Computed values

[r2SCAN+rVV10] CeCs2Li2Se4 [C2/m]: hole mass (along a) = 0.85 m_e, hole mass (along b) = 1.6 m_e, hole mass (normal to the ab plane) = 2.1 m_e
[r2SCAN+U] O12P4V [C2/c]: hole mass (at 6° from c) = 33 m_e
[r²SCAN] O14P4RbRu2 [P-1]: hole mass (at 6° from [11−1]) = 1.3 m_e, hole mass (at 10° from [1−1−1]) = 13 m_e
[r2SCAN+U] CaFeO3 [P-1]: hole mass (at 6° from [11−1]) = 2.7 m_e, hole mass (at 18° from [1−1−1]) = 7.7 m_e, hole mass (at 8° from [101]) = 29 m_e
[r2SCAN+U+rVV10] Br6K2W [I4/m]: hole mass (in the ab plane) = 11 m_e, hole mass (along c) = 13 m_e
[r²SCAN] CN2Pm2S2 [C2/m]: hole mass (at 15° from a) = 1.1 m_e, hole mass (along b) = 1.7 m_e, hole mass (at 15° from the normal to the ab plane) = 2.1 m_e
[r²SCAN] GaAl2N3 [Cc]: hole mass (at 16° from the normal to the ab plane) = 1.0 m_e, hole mass (at 16° from a) = 1.4 m_e, hole mass (along b) = 1.7 m_e
[r2SCAN+U] F2MgMnO8P2V [P1]: hole mass (at 5° from [11−1]) = 4.2 m_e, hole mass (at 4° from [1−10]) = 18 m_e
[r2SCAN+rVV10] CuScTe2 [C2/m]: hole mass (at 3° from the normal to the bc plane) = 0.20 m_e, hole mass (along b) = 0.68 m_e, hole mass (at 3° from c) = 0.82 m_e
[r2SCAN+rVV10] BrCl2Fr [R-3m]: hole mass (in the ab plane) = 3.8 m_e, hole mass (along c) = 1.7 m_e
[r²SCAN] CaF8LiPu [C2]: hole mass (at 7° from the normal to the ab plane) = 16 m_e, hole mass (along b) = 24 m_e, hole mass (at 7° from a) = 34 m_e
[r2SCAN+U+rVV10] Mn2Br3F [C2/m]: hole mass (along b) = 0.48 m_e